- ScRh/N-terminated diamond(001): r2SCAN with HSE06 band edges (remark: this method failed its lab check) electron barrier 3.33 eV, hole barrier 1.97 eV
- Rh/In2AsP(001): r2SCAN with HSE06 band edges (remark: this method failed a lab check: a barrier's change between two contacts on one III–V crystal; this method failed a lab check: a barrier's change between two nitrides or other such compounds on Si or Ge) electron barrier -0.12 eV, hole barrier 0.87 eV
- Cu(001) on Y2SiO5(−111) (X2 oxyorthosilicate structure): r2SCAN+rVV10 with HSE06 band edges electron barrier 2.67 eV
- Ti3Ge(110) (I-4) on an Al2O3(01-12) (R-3c) substrate: r2SCAN+rVV10 with HSE06 band edges (remark: this method failed a lab check: a barrier's change between two metals on one substrate) electron barrier 3.07 eV, hole barrier 5.12 eV
- Ti3Rh5 on Ge(001): r2SCAN with HSE06 band edges (remark: this method failed its lab check) electron barrier 0.49 eV, hole barrier 0.16 eV
- CoSi2/Si(111), with Te segregated at the interface: r2SCAN with HSE06 band edges (remark: this method failed its lab check) electron barrier 0.17 eV, hole barrier 0.95 eV
- Co(100) (Fm-3m) on a SrBi2Ta2O9(100) (Cmc2_1) substrate: r2SCAN+rVV10 with HSE06 band edges (remark: this method failed a lab check: a barrier's change between two metals on one substrate) electron barrier 0.93 eV, hole barrier 2.81 eV
- corundum-structured Al2O3(0001)–Pt3Sn(111) interface: r2SCAN+rVV10 with HSE06 band edges electron barrier 5.14 eV
- MoSi2/Si(110): r2SCAN with HSE06 band edges (remark: this method failed its lab check) electron barrier 0.55 eV, hole barrier 0.57 eV [observed: MoSi2 on Si: Schottky barrier for electrons = 0.55 eV (n-type, doping below 1e17 cm-3), Schottky barrier for holes = 0.55 eV (p-type)]
- Hf-terminated SrHfO3(010)–Ti(0001) interface: r2SCAN+rVV10 with HSE06 band edges electron barrier 1.64 eV
- Ru on BP(001): r2SCAN with HSE06 band edges (remark: this method failed a lab check: a barrier's change between two contacts on one III–V crystal; this method failed a lab check: a barrier's change between two nitrides or other such compounds on Si or Ge) electron barrier 1.23 eV, hole barrier 0.72 eV
- V2C/diamond(110): r2SCAN with HSE06 band edges (remark: this method failed its lab check) electron barrier 4.13 eV, hole barrier 1.17 eV